First-principles data

a 3-atom Au cluster on TiN(111), with a full layer of O in the places of the next N, lowest form found, unreacted with the surface; r²SCAN+rVV10 (remark: this method missed its lab check; rests on an intact structure that is metastable against reacting with the surface; an idealized termination); Eb = [n E_adatom/slab − E_cluster/slab − (n − 1) E_slab]/n: 1.48 eV; energy required to detach a single atom from the cluster onto the bare surface as an isolated adatom: 2.15 eV; energy per atom relative to the bulk metal: 1.74 eV; energy released per atom on forming the adsorbed cluster from free gas-phase atoms (positive if exothermic): 2.08 eV
Ni3/H-Si(111), with one H on every top Si atom, minimum-energy geometry found, adsorbate–surface reaction allowed; rev-vdW-DF2 (remark: the same calculation in r2SCAN+rVV10 missed its lab check; an atom lies within the surface; includes the cost of raising sunken adatoms to the surface; it reacts with the surface, and a lower structure may well be missing); Eb = [n E_adatom/slab − E_cluster/slab − (n − 1) E_slab]/n: 0.06 eV